## gaseous Co2(CO)8⁺, doublet, rearranged, cation of: dicobalt octacarbonyl
ωB97X-D3(BJ) results
least positive Hirshfeld charge on one Co atom: -0.04 e
most positive Hirshfeld charge on one Co atom: 0.03 e
lowest Hirshfeld spin population on one Co atom: -0.12
highest Hirshfeld spin population on one Co atom: 1.18